Q: What does r2SCAN+rVV10 give for the Sr-Mg-Bi compound SrMg2Bi2 in No. 139?
A: The electron effective mass m_n* (density of states) is 0.59 mₑ, the N_C (300 K) is 1.1e+19 cm^-3, the gap to the next-higher conduction band is 0.37 eV, the hole effective mass is 0.27 mₑ, the hole DOS mass m_dh is 1.2 mₑ and the valence-band effective DOS at 300 K is 3.2e+19 cm^-3.

Task: estimate the DFT (r2SCAN) result for ScPd6In in P4/mmm.
Answer: small-sphere absorption in water over the 400–700 nm range 12 μm²/μm³ and small-sphere absorption in water over the 700–1350 nm range 5.2 μm²/μm³

Q: What does DFT (r2SCAN) give for the Sr-Ag-In-Sn compound Sr2Ag4In3Sn in No. 115?
A: The strontium electric field gradient (V_zz) is 1.24 ×10²¹ V/m², the asymmetry parameter η of the Sr EFG tensor is 0.59, the abs(C_Q) for Sr is 9.14 MHz, the highest pure quadrupole resonance frequency of strontium is 1.48 MHz, the tin electric field gradient (V_zz) is -10.8 ×10²¹ V/m² and the asymmetry parameter η of the Sn EFG tensor is 0.00.

Q: What does r2SCAN+rVV10 give for LaBiIn2Se4 in P2/m?
A: The elastic constant C11 is 69.4 GPa, the elastic constant C12 is 21.9 GPa, the elastic constant C13 is 30.1 GPa, the elastic constant C22 is 71.3 GPa, the elastic constant C23 is 28.8 GPa and the elastic constant C33 is 51.4 GPa.

Q: What does DFT (r2SCAN) give for La2TaPt3Si4 (lanthanum tantalum platinum silicide) in No. 115?
A: The Pt 5d orbital occupancy per atom is 8.9, the E_F-referenced center of mass of the occupied Pt 5d partial DOS is -4.37 eV, the Si 3p orbital occupancy per atom is 2.8 and the E_F-referenced center of mass of the occupied Si 3p partial DOS is -3.70 eV.

Task: estimate the r2SCAN+U result for Sr2CoPoO6 in No. 14.
Answer: avg. Bader charge (Sr) 1.63 e, avg. Bader charge (Co) 1.48 e, avg. Bader charge (Po) 2.90 e and avg. Bader charge (O) -1.27 e

Q: What does DFT (r2SCAN) give for FeCo2GaN (iron cobalt gallium nitride) in No. 123?
A: The bare Drude plasma energy is 2.72 eV, the energy of the lowest plasmon mode is 16.26 eV, the percentage of solar radiation absorbed by an opaque slab is 49 %, the daylight transmittance of a 10 nm film is 26 %, the hyperbolic spectral bandwidth Δ(ħω) is 0.00 eV and the absorptive part ε_2 of the interband dielectric function averaged from 800 to 2500 nm is 29.

Task: estimate the r2SCAN+rVV10 result for Bi5Al3Cl12 (bismuth aluminum chloride) in No. 167.
Answer: bulk modulus K 20 GPa

Q: What does DFT (r2SCAN) give for Ti4NbB6 in Cmmm?
A: The Fermi-level DOS projected onto Ti 3d orbitals (per eV per Ti atom) is 0.86, the Fermi-level DOS projected onto Nb 4d orbitals (per eV per Nb atom) is 0.53 and the Fermi-level DOS projected onto B 2p orbitals (per eV per B atom) is 0.083.

Q: What does r2SCAN+rVV10 give for Tl2ReBr2F4 in No. 12?
A: The calculated smallest direct gap is 1.95 eV and the bandgap calculated with spin–orbit coupling (SOC) is 1.64 eV.

Task: estimate the DFT (r2SCAN) result for Eu4Os6O19 (europium osmium oxide) in No. 197.
Answer: bandgap calculated with spin–orbit coupling (SOC) 0.00 eV

Q: What does DFT (r2SCAN) give for the Nb-Mn-Al compound NbMn2Al5 in No. 139?
A: The avg. Bader charge (Nb) is -0.50 e, the avg. Bader charge (Mn) is -0.86 e and the avg. Bader charge (Al) is 0.45 e.